Simulation summary

TaCo2Ni [I-4m2] | HISS | calculated band gap: 0.00 eV
MnFe3Al4 [P4/mmm] | PBEsol+DMFT | calculated band gap: 0.00 eV
ReCl6 [P-31m], +2% biaxial strain in the (0001) plane | PBEsol+SOC | calculated band gap: 0.00 eV
SnGe11 [C222], -0.5% biaxial strain in the (010) plane | GFN1-xTB (tight binding) | calculated band gap: 0.00 eV
BaCuZn2 [R-3m] | DFT (PBEsol) | calculated band gap: 0.00 eV
Rb3KCa2Pb2 [Pm], +1% biaxial strain in the (100) plane | HSE06 hybrid DFT | calculated band gap: 0.00 eV
NaBaLaBr6 [P3], +1% biaxial strain in the (0001) plane | M08-HX | calculated band gap: 7.10 eV
Rb3CoH6 [Fm-3m] | HSE06 hybrid DFT | calculated band gap: 4.44 eV